Computed values

| Compound | Symmetry | Method | Modulus of elasticity in shear [GPa] | Elastic modulus (E) [GPa] |
|---|---|---|---|---|
| NaCu3HfTiO6 | P6322, hexagonal | r2SCAN meta-GGA | 47 | 125 |
| Ba7Hf(BO3)6 | R-3, rhombohedral | r2SCAN meta-GGA | 31 | 78 |
| CsTaS3 | P63/mmc, hexagonal | r2SCAN+rVV10 | 14 | 36 |
| LiBe2BO4 | Pc, monoclinic | r2SCAN meta-GGA | 135 | 330 |
| SrC3F | P-3m1, trigonal | r2SCAN meta-GGA | 73 | 183 |
| MnScGaS4 | Pnma, orthorhombic | r2SCAN meta-GGA | 32 | 82 |
| K3Ba2Bi5O15 | R-3m | r2SCAN+rVV10 | 80 | 198 |
| NaSbSe2 | C2/c | r2SCAN+rVV10 | 16 | 40 |